With DD-PBE0 on HSE06 geometries, we obtain for a vacancy of In in InGaZnO4 (P2/m) (Ga and Zn ordered in rows, charge 0, spin 1/2, on the In site with 6 O at a mean 2.19 Å, about C1 symmetry, nucleus: O with 1 O at 1.31 Å and 1 In at 2.41 Å, part of the defect and with the most spin) (remark: the state is in doubt) an isotropic ¹⁷O hyperfine coupling a of -48.6 MHz, an axial ¹⁷O hyperfine coupling b (A∥ = a + 2b) of -87.6 MHz and a net spin on the atom (in its Voronoi cell) of 0.499 electrons. With r²SCAN+rVV10, we obtain for the reaction O-[C8H11O2Si]* + HfCp(NMe2)3 → O-Hf(C5H5)(NMe2)2* + [C8H11O2Si]NMe2 (HfCp(NMe2)3 = (cyclopentadienyl)tris(dimethylamido)hafnium) at a full inhibitor layer of trimethoxy(phenyl)silane (bound by SiPh(OMe)3 + H* → SiC8H11O2* + CH4O; 2.1 per nm²) on amorphous SiO2 with 4.1 OH per nm² (1.45 nm² cell) (remark: one patch of a glass that a learned potential made; the slab has a lower form) a reacting Si-N distance at the transition state of 2.40 Å, a reacting Hf-O distance at the transition state of 4.14 Å, a reacting Si-O distance at the transition state of 1.70 Å and a reacting Hf-N distance at the transition state of 2.21 Å.